Calculated properties

According to DFT-LDA, a sheet of PbSnSe₂ in R3m, no. 160 (3-layer slab) (remark: doubtful) has a work function of 5.59 eV.
According to DFT-LDA, a (001) slab of ScAgSe₂ in P2₁2₁2₁, no. 19 (19.6 Å slab) has an ionization potential of 5.94 eV.
According to optPBE-vdW, a (100) slab of Rh₂In₂Sn in P4/mbm, no. 127 (10.6 Å slab) has a work function of 4.56 eV.
According to TM, Pb substituting for Pt in Pt2Sn3 in P63/mmc (6.25% Pb) has a density of states within about 0.4 eV of the Fermi level of 0.341 states/eV per atom.
According to HSE, Y₇ScO₁₂ in Pm, no. 6 (remark: doubtful: the cell and its end members may not have kept one structure) has an energy of mixing from Sc2O3 and Y2O3 in the Pnma structure of 24.82 meV/atom.
At the r²SCAN level, a (101̄0) slab of MgYPd₄Sn₂ in R3̄m, no. 166 (6.7 Å slab) shows a density of states within about 0.2 eV of the Fermi level of 0.499 states/eV per atom.
According to HSE12s, a (001) film of Zr3Au2Zn4 (about 14 Å thick ({10-11} on the underlying hexagonal axes), with Mg for the outermost Zn) has a work function of 3.65 eV.
According to PBEsol+D3(BJ), a sheet of AsSeCl in P2₁/m, no. 11 (2-layer slab) has a cleavage energy of 0.44 J/m².
According to HISS, Cu₂TeBr₆ in R3̄, no. 148 (remark: doubtful) has a mean electron effective mass of 0.77 electron masses.
At the MACE-MPA-0 (machine-learned potential) level, a (100) slab of RbLiWO₄ in I4̄, no. 82 (11.5 Å slab) shows a surface energy of 0.30 J/m².
According to HSE, the (11-20) surface of Cd4S3Te in R3m (8.5 Å film) has a calculated band gap of 2.21 eV.
According to rVV10, a neutral vacant tellurium site (Va_{Te}) (site 1 of 6) in WMo₃S₂Te₆ in Pm, no. 6 (vs. pure elements, 24 atoms/cell) has a formation energy of 2.42 eV.
According to HSE, neutral antisite nickel on the iron sublattice (Ni_{Fe}) (next to 3 Co, 4 Fe, 3 Ni and 2 Pd) in Fe₆Co₂PdNi₃ in P2/m, no. 10 (24-atom supercell) has a largest spin moment on one atom of 3.349 μB.
At the r2SCAN+SOC level, Nb₅Te₄ in I4/m, no. 87 shows a density of states within about 0.4 eV of the Fermi level of 0.606 states/eV per atom.
At the HSE level, a (110) slab of Pd₂B in Pnnm, no. 58 (3.5 Å slab) shows a calculated band gap of 0.00 eV.
At the r²SCAN level, neutral interstitial nitrogen (Nᵢ) in HfNb₂WN₄ in P6̄m2, no. 187 (32-atom supercell) shows a density of states within about 0.4 eV of the Fermi level of 0.297 states/eV per atom.
Measurements on undoped WO3 (phase not stated) find a band gap of 2.8 eV (indirect, approximate). According to DD-RSH-CAM, gold replacing tungsten (Au_{W}) in tetragonal tungsten trioxide in P4/ncc, no. 130 (1 of 8 replaced) (remark: doubtful: the run may have ended in a false, metastable or unconverged electronic or spin state) has a calculated widest gap near the Fermi level of 1.213 eV and a calculated gap between filled and empty levels of 0.000 eV.
According to optB88-vdW, a (100) film of TiMo₂Al₂ (slab thickness of about 10 Å, indexed in the ordered cell, Al atoms nearest the surface replaced with Pt) has a density of states within about 0.2 eV of the Fermi level of 0.929 states/eV per atom.
At the r2SCAN+rVV10 level, MnVSe₃ in Pm, no. 6 shows a lattice constant a of 6.745 Å, a lattice constant b of 3.492 Å and a lattice constant c of 9.083 Å.
At the GGA-PBEsol level, RuNi₂Pt₂Pd in I4̄m2, no. 119 shows an energy of mixing from RuPt4Pd and RuNi4Pd in the P4/mmm structure of -35.16 meV/atom, a Poisson's ratio (Hill average) of 0.328, a longitudinal speed of sound in a polycrystal of 5.128 km/s, a transverse speed of sound in a polycrystal of 2.593 km/s and an elastic Debye temperature of 366.3 K.
At the DFT-LDA level, a (110) slab of Ti₂FePtSb₂ in I4̄2d, no. 122 (4.3 Å slab) (remark: doubtful: it includes the strain energy of another functional's geometry) shows a surface energy of 1.85 J/m².
At the HSE12s+SOC level, a (001) slab of PtNiZn₃ in C2/c, no. 15 (6.4 Å slab) shows a calculated band gap of 0.00 eV.
According to HSE, a (100) slab of RaBiO₂I in Cmcm, no. 63 (12.3 Å slab) has an electron affinity of 3.42 eV.
At the r²SCAN level, a (100) film of CaCo₂Si₂ (thickness ≈ 10 Å, Pd substituted for the outermost Co) shows a work function of 4.04 eV.
At the r2SCAN+D3(BJ) level, a sheet of HfPt₄S₂Se₈ in Cm, no. 8 (1-layer) shows a cleavage energy of 0.36 J/m².
According to PET-OMAD-S (machine-learned potential), the (0001) surface of Ti3W4 in R-3m (19.0 Å film) has a surface energy of 3.28 J/m².
At the SCAN+rVV10 level, a neutral Zn interstitial in Cd5Zn3Se8 in Cm (32-atom cell, from the pure elements) (remark: doubtful: it includes the strain energy of another functional's geometry) shows a formation energy of 1.89 eV.
At the GGA-PBEsol level, tin replacing cadmium (Sn_{Cd}) in chalcopyrite cadmium silicon arsenide (1 of 8 replaced) (remark: doubtful) shows a net spin moment of the cell of 0.150 μB and a largest spin moment on one atom of 0.022 μB.
At the RPA@r2SCAN level, CuNbO₃ in R3̄, no. 148 shows a formation energy of -2.00 eV per atom.
According to r²SCAN, S substituting for O (next to 2 Al, 1 Mg and 1 Zn) in MgZnAl4O8 in R3m (1 in 16) (remark: doubtful) has a substitution energy of 5.58 eV.
At the HSE06+D3(BJ) level, AuAs₂OF₁₁ in P1, no. 1 (middle pair) (remark: doubtful: it includes the strain energy of another functional's geometry) shows an interaction energy of the pair (negative for attraction) of -0.124 eV.
According to r²SCAN, rhodium replacing tantalum (Rh_{Ta}) in rock-salt tantalum carbide (1 of 16 replaced) has a lattice constant a of 4.459 Å, a mean distance from the doped site to its 6 nearest neighbours of 2.236 Å and a change in volume per atom of -0.210 %.